First-principles data

Ge substituting for Bi (site 2 of 2) in Ca2Bi2O7 (Imma) (1 in 8) was studied in GGA-PBEsol, where its energy of substitution equals -1.43 eV.
Within r2SCAN+rVV10, a trigonal ZrNi₃Zn₂(10-10) slab (P-3m1) (7.2-Å-thick slab) is found to have an E_surf of 2.07 J m⁻².
A substitutional Fe impurity at the Ir site in hexagonal MoIr₃ (P6₃/mmc) (1 of 18 replaced) was studied in GGA-PBEsol, where its N(E) within ~0.4 eV of EF equals 0.611 states/eV per atom, its spin polarization near the Fermi level equals 1.08 %, its net spin magnetisation per cell equals 0.183 μ_B and its largest local spin magnetic moment μ_spin equals 0.289 μ_B.
Within HISS, a slab model of the (010) surface of barium magnesium tetrafluoride (approximately 7 Å thick, with H on the outermost F sites) is found to have a computed lowest direct band-gap energy E_dir of 4.999 eV.
Within PET-OMat-S (machine-learned potential), a substitutional As impurity at the Si site (site 1 of 4) in trigonal ordered Ge₀.₇₅Si₀.₂₅ (P3m1) (1 of 12 replaced) is found to have an energy of substitution of 0.27 eV.
A substitutional Bi impurity at the Se site (site 2 of 3) in monoclinic Ta₂PdSe₆ (C2/m) (1 of 18 replaced) was studied in r2SCAN+D3(BJ), where its energy of substitution equals 2.12 eV.
Within PBE0, a substitutional Ni impurity at the Si site (6-fold site) in benitoite-type BaSi₄O₉ (1 of 8 replaced) (remark: doubtful) is found to have a computed largest energy gap near the Fermi level of 3.895 eV.
Within HSE06 hybrid DFT, a neutral Mg-on-Zn antisite (site 3 of 3) in MgPd6Zn5 (Cmmm) (36-atom cell, from the pure elements) (remark: doubtful: it includes the strain energy of another functional's geometry) is found to have an E_form of -0.28 eV.
Within GGA-PBEsol, a slab model of the (010) surface of ScHf₅C₆ (parent-cubic {110} orientation, thickness of about 10 Å, with replacement of the outermost hafnium by tantalum) is found to have a WF of 4.54 eV.
Within r2SCAN meta-GGA, a substitutional As impurity at the Sb site (site 2 of 8) in monoclinic InGa₄Al₃Sb₈ (Cm) (1 of 24 replaced) is found to have a lattice parameter along the a axis of 7.571 Å, a unit cell dimension b of 4.372 Å, a c lattice constant of 28.68 Å, a mean dopant-site bond length (CN = 4) of 2.582 Å and a change in cell volume per atom of -0.932 %.
The (100) surface of Y4SiAs2Se (I-4m2) (11.5 Å film) was studied in SOGGA (remark: doubtful: it includes the strain energy of another functional's geometry), where its E_surf equals 0.83 J m⁻².
Within GGA-PBEsol, orthorhombic La₅RuSn₂ (Pbam) (remark: without LO-TO splitting) is found to have a highest Γ-point phonon frequency of 137 cm-1.
Within r2SCANh, a neutral O monovacancy in anti-K2NiF4-type K₄OBr₂ (periodic cell with 35 atoms) is found to have a computed largest energy gap near the Fermi level of 1.577 eV and a computed energy gap between occupied and unoccupied states of 0.552 eV.
an orthorhombic Co₆Ni₃Cu(0 1 0) slab (Amm2) (12.3-Å-thick slab) was studied in r2SCAN meta-GGA, where its E_surf equals 2.66 J m⁻².
A substitutional Se impurity at the P site in hexagonal Nb₂PN (P6₃/mmc) (25% Se doping) was studied in GGA-PBEsol, where its lattice parameter along the a axis equals 3.272 Å, its c lattice constant equals 11.55 Å, its mean dopant-site bond length (CN = 6) equals 2.743 Å and its change in cell volume per atom equals 2.342 %.
a tetragonal UBiTe(1 0 0) slab (P4/nmm) (8.7-Å-thick slab) was studied in HSE06 hybrid DFT, where its net magnetic moment μ equals 0.96 μB/atom.